[r2SCAN with HSE06 band edges] Aurivillius-phase strontium bismuth tantalate (Cmc2_1), V_Sr defect (remark: further charges may be stable): unpaired electron count at charge -1 = 1, unpaired electron count at charge -2 = 0.00
[r2SCAN with HSE06 band edges] aragonite-type strontium carbonate, F_O defect, site 4c at 0.1 0.25 0.59 (remark: further charges may be stable): unpaired electron count at charge +1 = 0.00, unpaired electron count at charge 0 = 1, unpaired electron count at charge -1 = 0.00
[r2SCAN with HSE06 band edges] NaO8PrSe2 (P-1), O_i defect: unpaired electron count at charge +2 = 0.00, unpaired electron count at charge +1 = 1, unpaired electron count at charge 0 = 0.00, unpaired electron count at charge -1 = 1, unpaired electron count at charge -2 = 0.00
[r2SCAN+rVV10 with HSE06 band edges] I-copper tungsten sulfide (I-42m), F_S defect: unpaired electron count at charge +1 = 0.00, unpaired electron count at charge 0 = 1, unpaired electron count at charge -1 = 0.00
[r2SCAN with HSE06 band edges] N10Si7Sr (Pc), N_Si defect, site 2a at 0.65 0.38 0.28 (remark: further charges may be stable): unpaired electron count at charge +1 = 0.00, unpaired electron count at charge 0 = 1, unpaired electron count at charge -1 = 0.00, unpaired electron count at charge -2 = 1, unpaired electron count at charge -3 = 0.00
[r2SCAN with HSE06 band edges] CsBF4 (Pnma), Si on B's site: unpaired electron count at charge +1 = 0.00, unpaired electron count at charge 0 = 1, unpaired electron count at charge -1 = 0.00
[r2SCAN with HSE06 band edges] 3C-silicon carbide, Fe_Si defect: unpaired electron count at charge +2 = 2, unpaired electron count at charge 0 = 0.00, unpaired electron count at charge -1 = 5
[r2SCAN+rVV10 with HSE06 band edges] F2NP (Cmc2_1), V_F defect (remark: further charges may be stable): unpaired electron count at charge +1 = 0.00, unpaired electron count at charge 0 = 1, unpaired electron count at charge -1 = 0.00